Simulation summary

formula; case; theory; remark; result
amorphous Al2O3 film surface with an areal OH density of 7.2/nm²; "MoCl5 adsorbed on a full inhibitor layer of dichlorodimethylsilane (bound by SiMe2Cl2 + H* → SiC2H6Cl* + HCl; 3.6 per nm²), 1.11 nm² surface unit cell, gas-phase pressure of 10 Pa"; transition-state theory on optB88-vdW//r2SCAN+rVV10; "not checked against measurements; one patch of a glass that a learned potential made; the slab has a lower form; with estimated vibrations"; log10 of the equilibrium fractional coverage by the intact molecule, ignoring reactions (400 °C) -8.6
clean Ru(0001); "bis(ethylcyclopentadienyl)ruthenium adsorbed on a full inhibitor layer of 1,3-dimethylimidazol-2-ylidene (bound by IMe → C5H7N2* + ½ H2; 3.8 per nm²), 1.57 nm² surface unit cell, gas-phase pressure of 10 Pa"; transition-state theory on r2SCAN+rVV10; "not checked against measurements; with estimated vibrations"; log10 of the equilibrium fractional coverage by the intact molecule, ignoring reactions (250 °C) -8.0
bare W(110); "MoF6 adsorbed on a full inhibitor layer of acetylacetone (enol) (bound by Hacac → C5H7O2* + ½ H2; 2.7 per nm²), 1.48 nm² cell, gas at 10 Pa"; transition-state theory on rev-vdW-DF2//r2SCAN+rVV10; "not checked against measurements; each molecule is taken to wait as the bound ion; it binds more strongly between the inhibitors; the adsorbed precursor is ionized, so this holds only at about one per cell; with estimated vibrations"; log10 of the equilibrium fractional coverage by the intact molecule, ignoring reactions (400 °C) -3.8
amorphous SiO2 film surface with an areal OH density of 4.1/nm²; "(ethylcyclopentadienyl)(pyrrolyl)ruthenium adsorbed on a full inhibitor layer of bis(dimethylamino)dimethylsilane (bound by SiMe2(NMe2)2 + H* → SiC4H12N* + C2H7N; 2.1 per nm²), less one molecule per cell,, 1.45 nm² surface unit cell, gas-phase pressure of 10 Pa"; transition-state theory on HSE06-D3(BJ)//r2SCAN+rVV10; "not checked against measurements; one patch of a glass that a learned potential made; the reference layer relaxed to a lower form; the slab has a lower form; with estimated vibrations"; log10 of the equilibrium fractional coverage by the intact molecule, ignoring reactions (250 °C) -3.2
amorphous Si3N4, surface groups: 4.3 NH2/nm² + 4.3 NH/nm²; butyltrihydroxysilane adsorbed, 1.16 nm² surface unit cell, gas-phase pressure of 10 Pa; transition-state theory on r2SCAN+rVV10; "not checked against measurements; one patch of a glass that a learned potential made; the slab has a lower form"; log10 of the equilibrium fractional coverage by the intact molecule, ignoring reactions (250 °C) -2.9
bare TiN(100) slab; "tricarbonyl(trimethylenemethane)ruthenium adsorbed on a full inhibitor layer of benzotriazole (bound by benzotriazole → C6H4N3* + ½ H2; 5.0 per nm²), 1.78 nm² surface unit cell, gas-phase pressure of 10 Pa"; transition-state theory on optB88-vdW//r2SCAN+rVV10; "not checked against measurements; with estimated vibrations"; log10 of the equilibrium fractional coverage by the intact molecule, ignoring reactions (250 °C) -9.7
amorphous HfO2 film surface with an areal OH density of 6.7/nm²; TiCl4 adsorbed, 1.19 nm² surface unit cell, gas-phase pressure of 10 Pa; transition-state theory on ωB97M-V//r2SCAN+rVV10; "not checked against measurements; includes a surface proton's move; one patch of a glass that a learned potential made; the adsorbed molecule has a nearly broken bond"; log10 of the equilibrium fractional coverage by the intact molecule, ignoring reactions (250 °C) 0.0
Cu(100), with half a layer of Cl in fourfold hollows (c(2×2)); butanethiol adsorbed, 1.01 nm² surface unit cell, gas-phase pressure of 10 Pa; transition-state theory on r2SCAN+rVV10; not checked against measurements; log10 of the equilibrium fractional coverage by the intact molecule, ignoring reactions (250 °C) -9.0
clean Mo(110); "MoO2Cl2 adsorbed on a full inhibitor layer of trimethoxy(phenyl)silane (bound by SiPh(OMe)3 → SiC9H13O3* + ½ H2; 1.3 per nm²), 1.54 nm² surface unit cell, gas-phase pressure of 10 Pa"; transition-state theory on rev-vdW-DF2//r2SCAN+rVV10; "not checked against measurements; with estimated vibrations"; log10 of the equilibrium fractional coverage by the intact molecule, ignoring reactions (400 °C) 0.0